{"compound": "TiF4 adsorbed on Al-terminated γ-TiAl(110) precovered with 17.5 Al per nm²", "system": "simulation cell of 1.37 nm² in the surface plane", "method": "rev-vdW-DF2", "d(Ti_ads–Al_surf), shortest [Å]": 2.64, "d(F_ads–Al_surf), shortest [Å]": 1.84, "r(Ti–F) within the adsorbate [Å]": 2.01}